formula  case  functional  remark  isotropic ²⁵Mg hyperfine coupling a [MHz]  axial ²⁵Mg hyperfine coupling b (A∥ = a + 2b) [MHz]
B1 MgO  defect pair of a substitutional Ti impurity at the Mg site and a substitutional Ga impurity at the Mg site, charge 0, spin 1/2, about C2v symmetry, nucleus: Mg with 6 O at 2.01 to 2.12 Å, 5.0 Å from the atom with the most spin, mean of 2 alike  DD-PBE0 on HSE06 geometries  this charge is never the stable one; the isotropic part lacks core polarization  0.88  -0.04